Relaxed structures from a DFT study of C on N's site at the perfect basal screw dislocation in AlN (P63mc)

They can include metastable forms and reference structures, such as a clean host or a free molecule. Learned potentials proposed many of the starting structures, and made any amorphous part.

The defect in the perfect supercell (Al288CN287, net moment 1 μB), relaxed in r2SCAN:
576
Lattice="16.144 -14.9349 0 16.144 14.9349 0 0 0 12.4276" pbc="T T T"
N 17.912 -13.032 -0.001
Al 14.343 -12.459 -0.001
N 14.347 -10.56 -0.001
Al 12.554 -9.972 0
Al 17.938 -9.982 -0.001
N 12.556 -8.072 0
N 17.938 -8.079 -0.001
N 23.319 -8.075 0
Al 8.97 -7.484 0
Al 14.35 -7.484 0
Al 19.731 -7.488 -0.001
N 8.971 -5.584 0
N 14.351 -5.584 0
N 19.732 -5.587 -0.001
N 25.112 -5.585 0
Al 7.178 -4.994 0.001
Al 12.558 -4.995 0
Al 17.938 -4.997 0
Al 23.318 -4.997 0
N 7.178 -3.094 0.001
N 12.559 -3.095 0
N 17.938 -3.096 0
N 23.317 -3.096 0
N 28.696 -3.095 0
Al 3.604 -2.558 0.015
Al 8.974 -2.504 0
Al 14.352 -2.506 0
Al 19.731 -2.506 0
Al 25.11 -2.506 0
N 8.974 -0.605 0
N 14.353 -0.606 0
N 19.731 -0.606 0
N 25.109 -0.606 0
N 30.48 -0.603 0
Al 12.56 -0.017 0
Al 17.938 -0.016 0
Al 23.316 -0.017 0
Al 28.689 -0.015 0
N 12.559 1.884 0
N 17.938 1.884 0
N 23.316 1.884 0
N 28.693 1.885 0
Al 8.971 2.47 -0.001
Al 14.352 2.473 0
Al 19.731 2.474 0
Al 25.11 2.473 0
N 8.97 4.371 0
N 14.352 4.373 0
N 19.731 4.375 0.001
N 25.111 4.373 0
Al 7.176 4.96 -0.001
Al 12.557 4.962 0
Al 17.938 4.964 0
Al 23.319 4.962 0
N 12.557 6.862 0
N 17.939 6.866 0.001
N 23.32 6.862 0
Al 8.968 7.45 0
Al 14.35 7.452 0
Al 19.732 7.454 0.001
N 14.349 9.351 0.001
N 19.734 9.36 0.003
Al 12.555 9.94 0
Al 17.936 9.939 0.002
N 17.939 11.85 0.003
Al 14.345 12.431 0
Al 20.627 -9.982 1.549
N 15.235 -13.047 1.555
Al 17.029 -12.458 1.559
N 11.657 -10.561 1.554
N 17.036 -10.559 1.556
Al 15.244 -9.972 1.554
N 9.866 -8.073 1.554
N 15.246 -8.072 1.553
N 20.628 -8.079 1.552
Al 11.66 -7.484 1.554
Al 17.041 -7.487 1.552
Al 22.421 -7.487 1.552
N 6.283 -5.586 1.556
N 11.661 -5.584 1.554
N 17.042 -5.586 1.553
N 22.421 -5.586 1.553
Al 9.868 -4.995 1.554
Al 15.249 -4.996 1.553
Al 20.628 -4.996 1.553
Al 26.008 -4.996 1.553
N 4.496 -3.101 1.57
N 9.869 -3.095 1.554
N 15.249 -3.096 1.553
N 20.628 -3.096 1.553
N 26.007 -3.096 1.553
Al 6.295 -2.506 1.561
Al 11.663 -2.505 1.554
Al 17.042 -2.506 1.553
Al 22.421 -2.506 1.553
Al 27.8 -2.506 1.554
N 0.855 -0.602 1.57
N 6.315 -0.612 1.576
N 11.664 -0.606 1.553
N 17.042 -0.606 1.553
N 22.42 -0.606 1.553
N 27.796 -0.606 1.554
Al 4.52 -0.041 1.618
Al 9.87 -0.017 1.553
Al 15.249 -0.016 1.553
Al 20.627 -0.017 1.553
Al 26.004 -0.016 1.554
Al 31.365 -0.012 1.561
N 4.489 1.874 1.559
N 9.869 1.883 1.553
N 15.249 1.884 1.553
N 20.627 1.884 1.554
N 26.005 1.884 1.554
Al 6.284 2.467 1.552
Al 11.662 2.473 1.553
Al 17.042 2.474 1.553
Al 22.421 2.473 1.554
Al 27.799 2.474 1.554
N 6.279 4.368 1.553
N 11.661 4.373 1.553
N 17.042 4.374 1.553
N 22.421 4.374 1.554
Al 9.867 4.961 1.553
Al 15.248 4.963 1.554
Al 20.628 4.963 1.554
Al 26.008 4.962 1.554
N 9.866 6.861 1.553
N 15.248 6.863 1.554
N 20.629 6.865 1.554
Al 22.425 7.449 1.555
Al 11.659 7.451 1.553
Al 17.04 7.452 1.555
N 11.658 9.35 1.554
N 17.041 9.354 1.554
Al 15.244 9.942 1.554
Al 20.635 9.93 1.563
N 15.243 11.839 1.554
Al 17.033 12.44 1.56
N 17.935 -13.053 3.106
Al 14.343 -12.46 3.109
N 14.347 -10.56 3.108
N 19.731 -10.566 3.106
Al 12.554 -9.972 3.107
Al 17.937 -9.974 3.107
N 12.556 -8.073 3.107
N 17.938 -8.075 3.107
N 23.319 -8.075 3.106
Al 8.97 -7.485 3.108
Al 14.35 -7.484 3.107
Al 19.732 -7.487 3.105
N 8.973 -5.586 3.108
N 14.351 -5.584 3.107
N 19.732 -5.586 3.106
N 25.112 -5.585 3.107
Al 7.18 -4.997 3.111
Al 12.558 -4.995 3.107
Al 17.938 -4.997 3.106
Al 23.318 -4.996 3.106
N 7.184 -3.1 3.114
N 12.559 -3.095 3.107
N 17.938 -3.096 3.106
N 23.317 -3.096 3.107
N 28.696 -3.096 3.107
Al 3.587 -2.506 3.122
Al 8.976 -2.506 3.11
Al 14.353 -2.506 3.107
Al 19.731 -2.506 3.106
Al 25.11 -2.506 3.107
N 3.589 -0.613 3.147
N 8.985 -0.607 3.113
N 14.354 -0.606 3.107
N 19.731 -0.606 3.107
N 25.109 -0.606 3.107
N 30.478 -0.606 3.114
Al 1.792 -0.019 3.103
Al 7.196 -0.016 3.12
Al 12.561 -0.016 3.107
Al 17.938 -0.016 3.107
Al 23.316 -0.017 3.107
Al 28.689 -0.016 3.11
N 7.181 1.884 3.109
N 12.559 1.884 3.107
N 17.938 1.884 3.107
N 23.316 1.883 3.107
N 28.694 1.884 3.108
Al 3.584 2.469 3.109
Al 8.974 2.474 3.107
Al 14.352 2.473 3.107
Al 19.731 2.473 3.107
Al 25.11 2.473 3.107
N 8.971 4.373 3.107
N 14.352 4.373 3.107
N 19.731 4.374 3.107
N 25.112 4.373 3.107
Al 7.176 4.96 3.106
Al 12.558 4.962 3.107
Al 17.938 4.962 3.107
Al 23.319 4.961 3.108
N 12.557 6.862 3.107
N 17.937 6.863 3.108
N 23.32 6.861 3.108
Al 8.969 7.45 3.106
Al 19.731 7.45 3.11
Al 14.35 7.452 3.107
N 19.731 9.35 3.111
N 14.349 9.351 3.108
Al 12.555 9.94 3.107
Al 17.937 9.942 3.109
N 17.938 11.842 3.108
Al 14.345 12.43 3.108
N 15.244 -13.051 4.66
Al 17.039 -12.464 4.66
N 11.657 -10.562 4.661
N 17.039 -10.564 4.66
Al 15.246 -9.973 4.66
Al 20.629 -9.974 4.658
N 9.866 -8.074 4.661
N 15.247 -8.073 4.66
N 20.628 -8.074 4.659
Al 11.66 -7.484 4.661
Al 17.041 -7.485 4.66
Al 22.422 -7.485 4.659
N 6.28 -5.587 4.662
N 11.662 -5.585 4.661
N 17.042 -5.585 4.66
N 22.422 -5.585 4.66
Al 9.869 -4.996 4.662
Al 15.248 -4.995 4.66
Al 20.628 -4.996 4.659
Al 26.008 -4.995 4.66
N 4.49 -3.1 4.667
N 9.872 -3.097 4.662
N 15.249 -3.095 4.66
N 20.628 -3.096 4.66
N 26.007 -3.096 4.66
Al 6.283 -2.507 4.664
Al 11.665 -2.506 4.661
Al 17.042 -2.506 4.66
Al 22.421 -2.507 4.66
Al 27.8 -2.506 4.661
N 0.893 -0.604 4.661
N 6.286 -0.606 4.665
N 11.668 -0.606 4.662
N 17.043 -0.606 4.66
N 22.42 -0.606 4.66
N 27.796 -0.606 4.663
Al 4.49 -0.015 4.676
Al 9.877 -0.015 4.663
Al 15.25 -0.017 4.66
Al 20.627 -0.017 4.66
Al 26.004 -0.017 4.661
Al 31.387 -0.016 4.66
N 4.488 1.885 4.661
N 9.871 1.885 4.66
N 15.249 1.884 4.66
N 20.627 1.884 4.66
N 26.006 1.883 4.661
Al 6.281 2.474 4.66
Al 11.664 2.474 4.66
Al 17.042 2.473 4.66
Al 22.42 2.472 4.661
Al 27.799 2.473 4.661
N 6.279 4.373 4.66
N 11.662 4.374 4.66
N 17.042 4.373 4.661
N 22.421 4.372 4.661
Al 9.868 4.963 4.66
Al 15.248 4.963 4.66
Al 20.628 4.961 4.661
Al 26.008 4.962 4.661
N 9.866 6.862 4.66
N 15.247 6.863 4.661
N 20.629 6.861 4.662
Al 22.423 7.449 4.662
Al 11.66 7.451 4.66
Al 17.041 7.452 4.662
N 11.659 9.351 4.661
N 17.041 9.352 4.662
Al 15.246 9.941 4.661
Al 20.631 9.937 4.665
N 15.246 11.841 4.661
Al 17.039 12.432 4.663
N 17.938 -13.051 6.213
Al 14.347 -12.462 6.213
N 14.348 -10.562 6.213
N 19.731 -10.56 6.212
Al 12.555 -9.973 6.214
Al 17.936 -9.973 6.213
N 12.557 -8.073 6.214
N 17.937 -8.074 6.213
N 23.32 -8.073 6.213
Al 8.97 -7.485 6.214
Al 14.351 -7.484 6.213
Al 19.732 -7.485 6.213
N 8.971 -5.585 6.214
N 14.352 -5.584 6.214
N 19.732 -5.585 6.213
N 25.112 -5.584 6.214
Al 7.178 -4.996 6.215
Al 12.559 -4.995 6.214
Al 17.938 -4.996 6.213
Al 23.318 -4.996 6.213
N 7.181 -3.097 6.216
N 12.561 -3.096 6.214
N 17.938 -3.096 6.214
N 23.317 -3.096 6.214
N 28.698 -3.095 6.214
Al 3.59 -2.506 6.217
Al 8.974 -2.506 6.215
Al 14.354 -2.506 6.214
Al 19.732 -2.507 6.214
Al 25.11 -2.506 6.214
N 3.587 -0.608 6.214
N 8.978 -0.606 6.214
N 14.356 -0.606 6.214
N 19.731 -0.606 6.214
N 25.108 -0.606 6.214
N 30.489 -0.605 6.214
Al 1.793 -0.017 6.213
Al 7.185 -0.015 6.213
Al 12.564 -0.016 6.214
Al 17.938 -0.017 6.214
Al 23.315 -0.017 6.214
Al 28.696 -0.017 6.214
N 7.181 1.885 6.212
N 12.561 1.884 6.213
N 17.938 1.884 6.214
N 23.316 1.883 6.214
N 28.697 1.884 6.214
Al 3.587 2.476 6.211
Al 8.973 2.474 6.213
Al 14.353 2.474 6.214
Al 19.731 2.473 6.214
Al 25.109 2.473 6.214
N 8.971 4.374 6.213
N 14.352 4.373 6.214
N 19.731 4.373 6.215
N 25.111 4.372 6.214
Al 7.177 4.963 6.213
Al 12.558 4.963 6.214
Al 17.938 4.962 6.214
Al 23.318 4.961 6.214
N 12.557 6.862 6.214
N 17.937 6.862 6.215
N 23.319 6.86 6.215
Al 8.969 7.451 6.213
Al 14.35 7.452 6.214
Al 19.731 7.45 6.215
N 19.731 9.349 6.216
N 14.35 9.352 6.215
Al 12.556 9.941 6.214
Al 17.938 9.941 6.215
N 17.939 11.841 6.215
Al 14.348 12.431 6.214
Al 4.491 -0.013 7.75
N 15.244 -13.051 7.767
Al 17.039 -12.464 7.766
N 11.657 -10.562 7.767
N 17.039 -10.563 7.765
Al 15.246 -9.973 7.766
Al 20.629 -9.972 7.765
N 9.866 -8.073 7.768
N 15.247 -8.073 7.767
N 20.629 -8.073 7.766
Al 11.66 -7.484 7.767
Al 17.041 -7.484 7.766
Al 22.422 -7.484 7.766
N 6.28 -5.586 7.768
N 11.662 -5.585 7.767
N 17.042 -5.584 7.767
N 22.422 -5.585 7.767
Al 9.869 -4.995 7.767
Al 15.248 -4.995 7.767
Al 20.628 -4.996 7.767
Al 26.009 -4.995 7.767
N 4.489 -3.098 7.768
N 9.871 -3.096 7.767
N 15.249 -3.095 7.767
N 20.627 -3.096 7.767
N 26.007 -3.096 7.767
Al 6.283 -2.505 7.767
Al 11.664 -2.506 7.767
Al 17.042 -2.506 7.767
Al 22.421 -2.507 7.767
Al 27.8 -2.506 7.767
N 0.893 -0.604 7.766
N 6.286 -0.605 7.761
N 11.668 -0.606 7.766
N 17.043 -0.606 7.768
N 22.42 -0.606 7.767
N 27.796 -0.606 7.765
Al 9.877 -0.015 7.764
Al 15.25 -0.016 7.768
Al 20.627 -0.017 7.768
Al 26.004 -0.017 7.766
Al 31.387 -0.016 7.767
N 4.488 1.887 7.761
N 9.872 1.885 7.765
N 15.249 1.884 7.768
N 20.627 1.884 7.768
N 26.006 1.883 7.767
Al 6.282 2.475 7.764
Al 11.664 2.474 7.766
Al 17.042 2.473 7.768
Al 22.42 2.473 7.768
Al 27.799 2.473 7.766
N 6.279 4.375 7.766
N 11.662 4.374 7.767
N 17.042 4.373 7.768
N 22.421 4.373 7.768
Al 9.868 4.963 7.766
Al 15.248 4.963 7.768
Al 20.628 4.962 7.768
Al 26.008 4.962 7.767
N 9.866 6.862 7.767
N 15.248 6.863 7.768
N 20.628 6.862 7.769
Al 22.423 7.45 7.768
Al 11.66 7.451 7.767
Al 17.041 7.453 7.768
N 11.659 9.351 7.767
N 17.041 9.353 7.769
Al 15.246 9.942 7.768
Al 20.631 9.939 7.768
N 15.246 11.841 7.768
Al 17.039 12.433 7.767
N 17.936 -13.051 9.32
Al 14.343 -12.459 9.318
N 14.347 -10.56 9.319
N 19.73 -10.56 9.317
Al 12.554 -9.972 9.32
Al 17.936 -9.972 9.318
N 12.556 -8.073 9.321
N 17.937 -8.073 9.319
N 23.32 -8.073 9.32
Al 8.97 -7.484 9.321
Al 14.35 -7.484 9.32
Al 19.732 -7.487 9.321
N 8.971 -5.585 9.321
N 14.351 -5.584 9.32
N 19.732 -5.586 9.321
N 25.112 -5.584 9.321
Al 7.179 -4.995 9.32
Al 12.558 -4.995 9.321
Al 17.938 -4.997 9.321
Al 23.318 -4.996 9.321
N 7.181 -3.097 9.318
N 12.559 -3.095 9.321
N 17.938 -3.096 9.321
N 23.317 -3.096 9.321
N 28.697 -3.096 9.321
Al 3.587 -2.499 9.314
Al 8.975 -2.506 9.319
Al 14.353 -2.506 9.321
Al 19.731 -2.507 9.321
Al 25.11 -2.506 9.32
N 3.589 -0.607 9.28
N 8.985 -0.606 9.314
N 14.354 -0.606 9.321
N 19.731 -0.606 9.321
N 25.109 -0.606 9.32
N 30.478 -0.606 9.313
Al 1.792 -0.017 9.322
Al 7.196 -0.013 9.307
Al 12.561 -0.016 9.321
Al 17.938 -0.017 9.321
Al 23.316 -0.017 9.321
Al 28.689 -0.016 9.317
N 7.184 1.887 9.314
N 12.559 1.884 9.32
N 17.938 1.884 9.321
N 23.316 1.883 9.321
N 28.694 1.884 9.319
Al 3.585 2.476 9.311
Al 8.975 2.475 9.318
Al 14.352 2.473 9.321
Al 19.731 2.473 9.321
Al 25.11 2.473 9.32
N 8.972 4.374 9.319
N 14.352 4.373 9.321
N 19.731 4.374 9.322
N 25.111 4.373 9.321
Al 7.177 4.962 9.319
Al 12.558 4.963 9.321
Al 17.938 4.963 9.321
Al 23.318 4.962 9.321
N 12.557 6.862 9.321
N 17.938 6.864 9.322
N 23.319 6.862 9.322
Al 8.969 7.451 9.32
Al 14.35 7.452 9.321
Al 19.731 7.452 9.321
N 14.35 9.351 9.321
N 19.732 9.353 9.322
Al 12.555 9.94 9.321
Al 17.938 9.944 9.322
N 17.938 11.844 9.323
Al 14.345 12.43 9.32
N 6.313 -0.605 10.85
Al 4.517 -0.015 10.807
N 15.235 -13.047 10.871
Al 17.03 -12.457 10.866
N 11.657 -10.561 10.874
N 17.036 -10.559 10.87
Al 15.243 -9.971 10.873
Al 20.627 -9.982 10.875
N 9.866 -8.073 10.874
N 15.246 -8.072 10.874
N 20.628 -8.079 10.874
Al 11.66 -7.483 10.874
Al 17.041 -7.487 10.874
Al 22.421 -7.487 10.874
N 6.281 -5.583 10.875
N 11.661 -5.584 10.874
N 17.042 -5.586 10.874
N 22.421 -5.587 10.874
Al 9.868 -4.994 10.874
Al 15.248 -4.996 10.874
Al 20.628 -4.997 10.874
Al 26.008 -4.995 10.874
N 4.491 -3.091 10.873
N 9.869 -3.095 10.874
N 15.249 -3.096 10.874
N 20.628 -3.096 10.874
N 26.007 -3.096 10.874
Al 6.291 -2.498 10.871
Al 11.663 -2.505 10.874
Al 17.042 -2.506 10.874
Al 22.421 -2.507 10.874
Al 27.8 -2.506 10.874
N 0.855 -0.603 10.856
N 11.664 -0.606 10.874
N 17.042 -0.606 10.874
N 22.42 -0.606 10.874
N 27.796 -0.605 10.873
Al 9.87 -0.017 10.873
Al 15.249 -0.016 10.874
Al 20.627 -0.017 10.874
Al 26.004 -0.016 10.874
Al 31.364 -0.012 10.865
N 4.494 1.894 10.857
N 9.869 1.884 10.873
N 15.249 1.884 10.874
N 20.627 1.884 10.875
N 26.005 1.884 10.874
Al 6.287 2.474 10.87
Al 11.662 2.473 10.874
Al 17.042 2.474 10.874
Al 22.421 2.473 10.874
Al 27.799 2.474 10.873
N 6.282 4.373 10.872
N 11.661 4.373 10.874
N 17.042 4.374 10.875
N 22.421 4.374 10.875
Al 9.867 4.962 10.874
Al 15.248 4.963 10.874
Al 20.628 4.963 10.875
Al 26.008 4.962 10.874
N 9.866 6.861 10.874
N 15.248 6.863 10.875
N 20.628 6.865 10.876
Al 11.659 7.451 10.874
Al 17.041 7.453 10.875
Al 22.424 7.451 10.875
N 11.659 9.351 10.874
N 17.041 9.355 10.876
Al 15.244 9.942 10.875
Al 20.633 9.936 10.872
N 15.243 11.84 10.875
Al 17.034 12.44 10.87
N 19.731 -10.58 12.426
C 3.576 -0.521 12.417
Al 1.716 -0.004 12.424
Al 7.175 -0.02 12.426
N 7.177 1.881 12.426
Al 3.583 2.441 12.422
